First-principles data

CsLi(BF₄)₂ (R3̄, No. 148); hybrid DFT (HSE06); formation energy: -3.14 eV per atom
Hf₅Sn₂S₁₂ (C2/m, No. 12); r2SCAN+rVV10; volume: 23.5 Å³ per atom
Cs₂CrSe₂ (Cmcm, No. 63); DFT (PBE); formation energy: -0.78 eV per atom
BaAlSiH (P3̄m1, No. 164); DFT (r2SCAN); density: 3.75 g/cm³; energy above competing phases: 15 meV/atom; cohesive energy: 3.69 eV/atom
Rb2MgCrCl6 (P4/mmm); r2SCAN+U+rVV10 (remark: the magnetic order is undecided); largest atomic moment: 3.51 μB; magnetisation: 0.19 T; size of the spin polarisation at Fermi level: 100 %; lead of parallel spins over the best other order: 0.0 meV per magnetic atom
NiCoCl₄ (P2/m, No. 10); r2SCAN+U; largest atomic moment: 2.66 μB; magnetisation: 0.10 T; lead of parallel spins over the best other order: -32 meV per magnetic atom
PbBeF₄ (P3₂21, No. 154); DFT (PBE); magnetic moment: 0.00 μB per atom
BaAgTeF (P4/nmm, No. 129); r2SCANh; volume: 25.0 Å³ per atom
KVWCl6 (P3); r2SCAN+U; magnetic moment: 0.00 μB per atom
CaGe₂Cl₄ (P3̄m1, No. 164); DFT (r2SCAN); electronic permittivity by r2SCAN: 5.13
TaRhP (Pnma, No. 62); DFT (r2SCAN); formation energy: -0.86 eV per atom
Ta₂O₃Cl₃ (P4/mmm, No. 123); DFT (r2SCAN); magnetic moment: 0.00 μB per atom
SrMg₂As₂ (I4/mmm, No. 139); HSEsol; volume: 23.8 Å³ per atom
NdMnGeH (P4/nmm, No. 129); DFT (r2SCAN) (remark: 4f moments left out); largest atomic moment: 3.73 μB; magnetisation: 0.00 T; size of the spin polarisation at Fermi level: 0.0 %; lead of parallel spins over the best other order: -226 meV per magnetic atom
Ba3Si4B4O17 (P1); r2SCAN+U ΔSCF, scaled to measurement; estimated energy of Eu²⁺'s lowest 4f-5d absorption: 3.11 eV
KGeBr3 (Cmc21); r2SCAN+rVV10; magnetic moment: 0.00 μB per atom
Nb6Si2B (P-62m); DFT (r2SCAN); volume: 15.6 Å³ per atom
ZnFe4GaO8 (R3m); r2SCAN+U; largest atomic moment: 3.97 μB; magnetisation: 0.00 T
D019 Ti₃Ga (P6₃/mmc, No. 194); DFT (PBE); bulk modulus: 117 GPa
RhIr₃S₆ (R3, No. 146), compare: mixture; DFT (PBEsol); volume in PBEsol: 16.01 Å³ per atom; formation energy in PBEsol: -0.495 eV per atom
RbMgAs (P4/nmm, No. 129); DFT (PBE); computed least direct gap: 1.02 eV
NbTcO4 (I41md); DFT (r2SCAN); largest altermagnetic splitting: 0.44 eV; mean altermagnetic splitting: 0.090 eV
CsSrBr₃ (Cmcm, No. 63); DFT (PBE); density: 3.71 g/cm³; energy above competing phases: 5 meV/atom; cohesive energy: 3.33 eV/atom
LiBePO₄ (R3, No. 146); DFT (r2SCAN); formation energy: -2.70 eV per atom
NO3Br (Cmc21); r2SCAN+D4; volume: 16.2 Å³ per atom
WCo₂ZnAl₄ (I4/mmm, No. 139); DFT (r2SCAN); shear modulus: 118.9 GPa; Young's modulus: 291 GPa
LiRhSnO₄ (Imma, No. 74); hybrid DFT (HSE06); computed band gap: 3.40 eV
RbInSn₂Te₆ (P1, No. 1); r2SCAN+rVV10; volume: 38.7 Å³ per atom
CoReO4 (Immm); r2SCAN+U+rVV10; density: 8.06 g/cm³
PbBi₂TeS₃ (R3̄m, No. 166); r2SCAN+rVV10; volume: 28.1 Å³ per atom
CsMnGaF₆ (Imma, No. 74); r2SCAN+U; largest altermagnetic splitting: 0.05 eV; mean altermagnetic splitting: 0.011 eV; lead of the best altermagnetic order over the best other: 0.2 meV per magnetic atom
Cs₃CrO₄F (I4/mcm, No. 140), compare: mixture; PBEsol against the same mixture; energy in PBEsol above the mixture of its competing phases: -3 meV per atom